First-principles data

Within r2SCAN, Ba1 Bi2 O5(0 0 1) surface [Cmcm] is found to have a surface energy of 0.57 J/m2.

Within r2SCAN, MoRe3C2 [P-6m2] is found to have a density of 16.09 g/cm³, a cohesive energy of 7.34 eV/atom and a states at Fermi level of 0.26 per eV per atom.